Simulation summary

Cs2AgClF8 [Immm, No. 71]; r²SCAN; field gradient Vzz (Cs): -4.95 ×10²¹ V/m²; field gradient's asymmetry (Cs): 0.03; quadrupole coupling size (Cs): 0.411 MHz; highest NQR line (Cs): 0.088 MHz; field gradient Vzz (Ag): -15.8 ×10²¹ V/m²; field gradient's asymmetry (Ag): 0.22